[LDA + Kubo-Greenwood on PBEsol geometries] RuAl (space group Pm-3m, #221), antisite mixing between the sublattices, S_LRO = 0.00, versus 1 for the ordered crystal and 0 for random site occupancy, static ions, orientational average (remark: not checked against measurements; run without spin, though such a defect may be magnetic; a cell changed shape, which a film might not allow): residual resistivity = 182 μΩ cm
[PBEsol + Kubo-Greenwood] CuAl2 (space group I4/mcm, #140), random distribution of interstitial hydrogen, c = 2.9/100 per lattice site, no phonons, direction-averaged (remark: not checked against measurements; over 15% unsure, as the sampled cells differ): residual resistivity = 6.5 μΩ cm, residual resistivity per defect concentration = 2.3 μΩ cm per % of sites
[LDA + Kubo-Greenwood on PBEsol geometries] Mo (space group Im-3m, #229), random distribution of interstitial carbon, c = 12.0/100 per lattice site, no phonons, direction-averaged (remark: not checked against measurements): residual resistivity = 55.8 μΩ cm, residual resistivity per defect concentration = 4.6 μΩ cm per % of sites
[PBEsol + Kubo-Greenwood] W (space group Im-3m), randomly placed interstitial C atoms, 6.0 per 100 lattice sites, atoms at rest, averaged over directions (remark: not checked against measurements; spin-orbit coupling, which is left out, would probably raise it): residual resistivity = 38.7 μΩ cm, residual resistivity per defect concentration = 6.5 μΩ cm per % of sites
[PBEsol + Kubo-Greenwood] Al3Zr (space group I4/mmm, #139), randomly located zirconium vacancy defects (V_Zr), Strukturbericht D023, 5.8 defects/100 lattice sites = 23% of Zr sites, directional average without thermal displacements (remark: not checked against measurements): residual resistivity = 145 μΩ cm, residual resistivity per defect concentration = 25 μΩ cm per % of sites
[LDA + Kubo-Greenwood on PBEsol geometries] WSi2 (space group I4/mmm, #139), random distribution of interstitial nitrogen, c = 5.8/100 per lattice site, no phonons, direction-averaged (remark: not checked against measurements; the cells have too few levels near the Fermi level for a sure extrapolation; the true value may be far higher, owing to localization; the host has few or slow carriers, so it may be off severalfold): residual resistivity = 375 μΩ cm, residual resistivity per defect concentration = 64 μΩ cm per % of sites
[PBEsol + Kubo-Greenwood] Pt2Si (space group I4/mmm, #139), antisite mixing between the sublattices, S_LRO = 0.75, versus 1 for the ordered crystal and 0 for random site occupancy, static ions, orientational average (remark: not checked against measurements; spin-orbit coupling, which is left out, would probably raise it; even the perfect host changes shape in PBEsol, so it may not keep this structure; the lattice partly rebuilt itself on relaxing; a cell changed shape, which a film might not allow): residual resistivity = 112 μΩ cm
[PBEsol + Kubo-Greenwood] MoSi2 (space group I4/mmm), antisite disorder, long-range order parameter 0.50, where 1 is ordered and 0 random, atoms at rest, averaged over directions (remark: not checked against measurements; the true value may be far higher, owing to localization; the host has few or slow carriers, so it may be off severalfold; run without spin, though such a defect may be magnetic; the lattice partly rebuilt itself on relaxing; a cell changed shape, which a film might not allow): residual resistivity = 283 μΩ cm